Simulation summary

r2SCAN+rVV10 gives BiIn3Te6 (space group P21/m) a density ρ of 5.95 g/cc, an energy above the convex hull of competing phases of 28 meV atom⁻¹ and an atomization energy per atom of 2.90 eV per atom.
r2SCAN+rVV10 gives Li$_6$SbOF (space group F$\bar{4}$3m) a density ρ of 2.47 g/cc, an energy above the convex hull of competing phases of 181 meV atom⁻¹ and an atomization energy per atom of 3.33 eV per atom.
DFT (r2SCAN) predicts that Zn$_3$GaN$_3$ (space group P$\bar{6}$m2) has a density ρ of 6.31 g/cc, an energy above the convex hull of competing phases of 41 meV atom⁻¹, an atomization energy per atom of 3.26 eV per atom and a D(E$_F$) of 0.03 per eV per atom.
DFT (r2SCAN) gives BaVAg$_6$ (space group Pm) a density ρ of 8.22 g/cc, an energy above the convex hull of competing phases of 62 meV atom⁻¹, an atomization energy per atom of 3.05 eV per atom and a D(E$_F$) of 0.47 per eV per atom.